Crystal, Symmetry, Theory, Remark, Computed intrusion of empty surface bands into the bulk gap [eV], Computed intrusion of filled surface bands into the bulk gap [eV], Computed part of the energy gap Eg taken up by surface states [eV]
cubic perovskite strontium metasilicate, -, a search for surface states (r²SCAN), -, 0.00, 0.17, 0.17
diindium trioxide, Pnma, a search for surface states (r²SCAN), the crystal distorts in a learned potential, 0.00, 0.00, 0.00
IrSbSe4, C2/m, a search for surface states (r²SCAN), -, 0.00, 0.00, 0.00
scheelite hafnium germanate, -, a search for surface states (r²SCAN), -, 0.27, 0.18, 0.45
strontium diazide, Fddd, a search for surface states (r²SCAN), -, 0.00, 0.21, 0.21
Y3InO6, R-3, a search for surface states (r²SCAN), -, 0.70, 0.84, 1.54
CdBe2Se3, Fdd2, a search for surface states (r²SCAN), may differ on a face or cut of like energy, 0.10, 0.00, 0.10
SrCaGe, Pnma, a search for surface states (r²SCAN), may differ on a face or cut of like energy, 0.35, 0.00, 0.35